DFT results

Q: What does HSE06-D3(BJ)//r2SCAN+rVV10 with a ωB97M-V cluster correction give for the etch step (*Ge)SiF3 + *Ge-F → *Ge + *Ge + SiF4(g) (SiF4 leaving, with a neighbour's F; once the site has reacted with 2 F2) on Si0.5Ge0.5(100)-(2×1), with one F on each dimer atom (at a site where one Si atom starts bonded to F at 1.56, F at 1.59, F at 1.59, Ge at 2.36 Å, 1.22 nm² cell) (remark: r2SCAN+rVV10 missed its lab check on barriers; one random arrangement of the alloy)?
A: The activation energy E_a is 0.65 eV and the E_a,rev (from the adsorbed products) is 1.12 eV.

Task: estimate the HSE06-D3(BJ)//r2SCAN+rVV10 with a ωB97M-V cluster correction result for the etch step (*O)3Si(CF3) + HF(g) → (*O)2SiF(CF3) + *OH (HF breaking the Si-O back bond) on (101)-oriented α-cristobalite SiO2 with 4.9 single surface silanol groups per square nanometer (1.63 nm² surface cell) (remark: r2SCAN+rVV10 missed its lab check on barriers).
Answer: E_a (from the adsorbed state) 1.53 eV, transition-state energy relative to the separated reactants 1.04 eV and backward activation energy E_a,b 1.36 eV

Q: What does r2SCAN+rVV10 give for the reaction Mo(C6H6)* + H2 → Mo(H2)* + C6H6 (with the co-reactant's H-H bond parted) on amorphous Al2O3 with 7.2 OH per nm², carrying the product of Mo(C6H6)2 → Mo(C6H6)* + C6H6 (1.11 nm² cell) (remark: not checked against measurements; a higher saddle may lie on the way; a lower path may exist; a spin crossing wasn't calculated; one patch of a glass that a learned potential made; the precursor's own reaction is doubtful; the products lie above the transition state; the slab has a lower form)?
A: The activation barrier relative to the adsorbed state is 0.65 eV and the transition-state energy relative to the separated reactants is 0.25 eV.

Task: estimate the HSE06-D3(BJ)//r2SCAN+rVV10 with a ωB97M-V cluster correction result for the reaction GeH3Cl(g) → GeH3* + Cl* (dissociative adsorption) at the two atoms of one dimer (bare Si and bare Si) on otherwise Cl-covered Si(001)-2×1 (2.36 nm² cell) (remark: r2SCAN+rVV10 missed its lab check on barriers).
Answer: activation energy E_a measured from the adsorbed state 0.27 eV, transition-state energy relative to the separated reactants -0.75 eV and barrier ΔE‡ to the back reaction 2.15 eV

Q: What does r2SCAN+rVV10 give for the reaction MoF6 → MoF5* + F* (opening one of the surface's Si-N bonds) on amorphous Si3N4, surface groups: 4.3 NH2/nm² + 4.3 NH/nm² (1.16 nm² supercell) (remark: this method missed its lab check on barriers; its edge-sharing tetrahedra may be unusually reactive; one patch of a glass that a learned potential made; the slab has a lower form)?
A: The activation barrier relative to the adsorbed state is 0.59 eV and the transition-state energy relative to the separated reactants is -0.64 eV.